First-principles data

| compound | system | functional | shortest bond length from Mn to the ligand's phenolic O [Å] | longest bond length from Mn to the ligand's phenolic O [Å] | shortest bond length from Mn to water [Å] | longest bond length from Mn to water [Å] |
|---|---|---|---|---|---|---|
| aqueous [Mn(C6H4O2)(H2O)4] complex | octahedral, sextet, ligand bound by 2 phenolic O; ligand, in any protonation state: catecholate | B3LYP-D4/C-PCM with no outer waters | 2.087 | 2.094 | 2.263 | 2.304 |